First-principles data

Q: What does rev-vdW-DF2 give for an Ag5Al(11-20) slab (space group P-3m1) (t_film = 8.7 Å) (remark: doubtful: it includes the strain energy of another functional's geometry)?
A: The surface energy σ is 1.16 J/m2.

Q: What does r2SCAN give for the (001) surface of In2VO5 (space group Cmcm) (15.4 Å film)?
A: The surface energy σ is 0.79 J/m2.

Task: estimate the EAM (force field) result for a Ta2Co3Cu3(010) slab (space group Cm) (t_film = 9.0 Å).
Answer: surface energy σ 2.04 J/m2

Q: What does SevenNet-0 (machine-learned potential) give for a Cu2Sb3(10-11) slab (space group R-3c) (t_film = 8.4 Å)?
A: The surface energy σ is 0.34 J/m2.